According to transition-state theory on r2SCAN+rVV10 (no better than guessing on published processes), the initial uptake of Ge2H6 with no inhibitor on bare Si(100), with buckled dimers (p(2×2)) versus amorphous Si2N2O with 1.7 NH2, 3.4 OH and 3.4 NH per nm² (precursor at 10 Pa) (remark: this method missed its lab check on sticking probabilities; first steps on ideal surfaces, not a film's selectivity; one patch of a glass that a learned potential made; the limits are for a further step that takes 1 s or no time; the slab has a lower form; this approach missed its lab check on selectivity; uptake on Si2N2O is rough) has a decadic logarithm of the rate of uptake on adsorbate-free Si normalised to that on Si2N2O (lower bound, 600 °C) of 10.4 and an upper bound on log10 of the ratio of the uptake rate on bare Si to that on Si2N2O at 600 °C of 11.7.